Calculated properties

| crystal | functional | remark | result |
|---|---|---|---|
| CuAl(112̄) on top of cubic HfO₂(110) | r2SCAN+rVV10 with HSE06 band edges | this method failed a lab check: a barrier's change between two metals on one substrate | electron barrier 0.971 eV; hole barrier 4.46 eV |
| ZrIr₃(110) on top of Sr₂In₂O₅(100) | r2SCAN+rVV10 with HSE06 band edges | this method failed a lab check: a barrier's change between two metals on one substrate | electron barrier 0.263 eV; hole barrier 2.04 eV |
| IrO₂(110) deposited on Au(100), lattice match 3 | r2SCAN+rVV10 | - | work of separation 1.71 J/m²; shortest distance across 2.18 Å; contact potential 0.862 eV |
| PbS(100) on a Li₃TaO₄(001) substrate | r2SCAN+rVV10 with HSE06 band edges | - | valence offset (film less substrate) 2.82 eV; conduction offset (film less substrate) -2.90 eV |
| AgInS₂(101) on a CuAlSe₂(103) substrate | r2SCAN+rVV10 with HSE06 band edges | - | valence offset (film less substrate) -0.0603 eV; conduction offset (film less substrate) -0.916 eV |
| In₀.₂₅Ga₀.₇₅As–In₀.₃₇₅Ga₀.₆₂₅As heterointerface, (001) orientation, at the in-plane lattice constant of In₀.₁₂₅Al₀.₈₇₅As | HSE06+SOC | - | electron barrier from the first layer into the second -0.0787 eV; hole barrier from the first layer into the second -0.0412 eV; calculated first layer's gap 0.908 eV; calculated second layer's gap 0.788 eV |
| TiAl₃(112) deposited on SiO₂(100) (I4̄2d), lattice match 2 | r2SCAN+rVV10 | - | shortest distance across 1.90 Å |
| Cs₂S₃(110) deposited on InSe(0001) (P6₃/mmc) | r2SCAN+rVV10 | - | work of separation 0.209 J/m²; shortest distance across 3.32 Å; interface dipole -0.810 eV |